- amorphous Si3N4 bearing 4.3 NH2 groups and 4.3 NH groups per square nanometer, surface Si atom (bonded to 3 N, and to O of the adsorbate; 1.4 Å below the adsorbate-free surface's top heavy atom) beside reacted MeSO3H (split into CH3O3S (on Si) and H (on N)), coverage 0.86 × 10¹⁴ cm⁻²: r²SCAN+rVV10 (remark: one small patch, and a learned potential made the glass; the surface is metastable, as it has a lower form; other products may be lower) Si-N bond length (min) 1.70 angstrom, max. Si-N bond distance 1.71 angstrom, length of the Si-O bond to the adsorbed species 1.72 angstrom
- pristine C54 TiSi2(001), Si atom (bonded to 2 N and 2 C) of intact adsorbed SiMe2(NMe2)2, coverage 0.64 × 10¹⁴ cm⁻²: r²SCAN+rVV10 (remark: the thin slab distorts; the surface is metastable, as it has a lower form) Si-N bond length (min) 1.73 angstrom, max. Si-N bond distance 1.82 angstrom, Si-C bond length (min) 1.86 angstrom, max. Si-C bond distance 1.88 angstrom, z coordinate relative to the highest non-hydrogen atom of the slab without adsorbate 3.6 angstrom
- pristine am-InGaZnO4 surface, Si atom (bonded to 2 N and 2 C) of intact adsorbed SiMe2(NMe2)2, coverage 0.86 × 10¹⁴ cm⁻²: r²SCAN+rVV10 (remark: one small patch, and a learned potential made the glass) Si-N bond length (min) 1.79 angstrom, max. Si-N bond distance 1.80 angstrom, Si-C bond length (min) 1.85 angstrom, max. Si-C bond distance 1.87 angstrom, z coordinate relative to the highest non-hydrogen atom of the slab without adsorbate 1.4 angstrom
- OH-terminated amorphous HfO2 (6.7 OH nm⁻²), Si atom (bonded to 2 N and 2 C) of intact adsorbed SiMe2(NMe2)2, coverage 0.84 × 10¹⁴ cm⁻²: r²SCAN+rVV10 (remark: one small patch, and a learned potential made the glass) Si-N bond length (min) 1.71 angstrom, max. Si-N bond distance 1.81 angstrom, Si-C bond length (min) 1.85 angstrom, max. Si-C bond distance 1.88 angstrom, z coordinate relative to the highest non-hydrogen atom of the slab without adsorbate 0.4 angstrom
- pristine Ru(0001), Si atom (in C4H12N2Si; bonded to 2 N, and to 2 Ru of the surface) of reacted SiH2(NMe2)2 (split into C4H13N2Si (on Ru) and H (on Ru)), coverage 0.99 × 10¹⁴ cm⁻²: r²SCAN+rVV10 (remark: other products may be lower) Si-N bond length (min) 1.73 angstrom, max. Si-N bond distance 1.82 angstrom, shortest adsorbate–surface Si–Ru distance 2.33 angstrom, maximum bond length r_max(Si–Ru_surf) 2.37 angstrom, z coordinate relative to the highest non-hydrogen atom of the slab without adsorbate 1.9 angstrom
- α-cristobalite SiO2(101) with 4.9 single silanols per nm², Si atom (in C5H15N2Si; bonded to 2 N and C, and to O of the surface) of the adsorbed product of the step O-H* + SiMe2(NMe2)2 → O-SiMe(NMe2)2* + CH4, coverage 0.61 per nm²: r²SCAN+rVV10 (remark: the product may have lower forms) Si-N bond length (min) 1.70 angstrom, max. Si-N bond distance 1.75 angstrom, d(Si–C) 1.86 angstrom, bond length between adsorbate Si and surface O 1.64 angstrom, z coordinate relative to the highest non-hydrogen atom of the slab without adsorbate 1.6 angstrom